DFT results

| compound | symmetry | system | theory | remark | result |
|---|---|---|---|---|---|
| ordered Ge0.125Si0.875C | P3m1 | ε_[0001] = -0.75%, uniaxial | GGA-PBE | - | orientationally averaged effective hole mass (harmonic average) 0.634 m_e; E_strained − E_unstrained 0.999 meV atom⁻¹; stress along the uniaxial loading direction (positive for tension) -3.902 GPa |
| ordered Sn0.5Si0.5O2 | P2 | - | GGA-PBEsol | doubtful | orientationally averaged effective hole mass (harmonic average) 5.665 m_e |
| Pb6S5Se | C2/m | under biaxial strain of +1.5% in the (010) plane | GGA-PBE | doubtful | orientationally averaged effective hole mass (harmonic average) 0.155 m_e |
| O8PbSiSn2 | P2 | - | r2SCAN+rVV10 | doubtful | orientationally averaged effective hole mass (harmonic average) 2.404 m_e |
| silver chromium disulfide (AgCrS2) | R3m | ε_[1-100] = +1.5%, uniaxial | GGA-PBEsol | doubtful | orientationally averaged effective hole mass (harmonic average) 0.739 m_e |
| CdHgZn2Te4 | R3m | +1.5% biaxial strain in the (0001) plane | GGA-PBEsol | doubtful: the gap is so narrow that the bands may be inverted | orientationally averaged effective hole mass (harmonic average) 0.063 m_e |
| AlAsBrCu | I212121 | - | PBE+D3(BJ) | - | orientationally averaged effective hole mass (harmonic average) 0.739 m_e |
| CdMgO10Zn8 | P3m1 | ε_[1-100] = -1%, uniaxial | GGA-PBEsol | doubtful: the gap is so narrow that the bands may be inverted | orientationally averaged effective hole mass (harmonic average) 0.728 m_e |
| Cu2ZnZrS4 | I-4 | - | GGA-PBE | doubtful | orientationally averaged effective hole mass (harmonic average) 0.880 m_e |
| ScInAlN3 | P3m1 | -1.5% biaxial strain in the (10-10) plane | DFT-LDA | - | orientationally averaged effective hole mass (harmonic average) 0.688 m_e; average in-plane stress (tensile positive) -7.410 GPa |
| AuBiFN | P3m1 | - | r²SCAN | - | orientationally averaged effective hole mass (harmonic average) 1.433 m_e |
| Pb3ZrTi2O9 | Cmmm | at 6 GPa | r²SCAN | - | orientationally averaged effective hole mass (harmonic average) 0.481 m_e |
| Ge3N8Si2Sn | Pm | - | PBE+D3 | doubtful | orientationally averaged effective hole mass (harmonic average) 1.480 m_e |
| SSeW | P3m1 | +2.4% biaxial strain in (0001), no Poisson relaxation | PBE+D3(BJ) | - | orientationally averaged effective hole mass (harmonic average) 0.736 m_e; E_strained − E_unstrained 16.64 meV atom⁻¹; average in-plane stress (tensile positive) 5.918 GPa |
| BaCu4O4Pb | I-4m2 | - | revPBE | doubtful | orientationally averaged effective hole mass (harmonic average) 2.210 m_e |
| Na3AgS2 | Ibam | +1% biaxial strain in the (001) plane | RPBE | doubtful | orientationally averaged effective hole mass (harmonic average) 1.488 m_e |